Calculated properties

Formula; Symmetry; Case; Theory; Remark; Result
Ga3Al3Te2SeS3; P31m; -; rVV10; -; cell volume per atom 26 A^3/atom
CsRb2NbSe3Te; Cm; +2% strain applied along the [010] axis; HISS; without LO-TO splitting; highest phonon wavenumber at q = 0 (without LO–TO splitting) 330 cm⁻¹
BaMgAl3; F222; -; MS2; -; cell volume per atom 25 A^3/atom
ZrSn2S2Se4; P3m1; -1.2% strain applied along the [0001] axis; HSE06+D3(BJ); -; "calculated min. direct gap 1.535 eV; E(ε) − E(0) 0.466 meV/atom; applied uniaxial stress (σ > 0 for tension) -0.550 GPa"
Pb3SeO4I2; Amm2; -; PBEsol; -; "lowest Γ-point phonon frequency excluding acoustic modes (imaginary reported as negative) 29.97 cm⁻¹; relative permittivity ε_r (electronic contribution, averaged over directions) 7.465; direction-averaged n(0) 2.732"
Nb2Pd3Pt3; C222; -; RPA@r2SCAN; -; formation energy per atom -0.6 eV per atom
Sr2Y2O5; C2/m; -; AM05; -; cell volume per atom 16 A^3/atom
MgPt5; Cmmm; -; PBEsol; -; formation energy per atom -0.4 eV per atom
Cd3HgSTe3; Pm; at 1.5 GPa; HSE06; without LO-TO splitting; highest phonon wavenumber at q = 0 (without LO–TO splitting) 256 cm⁻¹
TiRhPtIn; I-4m2; -; PET-OMat-S (machine-learned potential); -; "elastic constant C44 73.35 GPa; isotropic Poisson ratio (VRH) 0.332; polycrystalline longitudinal sound velocity 4.647 km s⁻¹; aggregate shear-wave velocity V_S 2.330 km s⁻¹; Debye temperature from elastic constants 307.3 K"
Ca6SnPbNF; F-43m; -; B3PW91; -; calculated band-gap energy 1.0 eV
Cs2MoF5; P4/mmm; -; TPSS; not the ground state; largest atomic spin magnetic moment 2.566 Bohr magnetons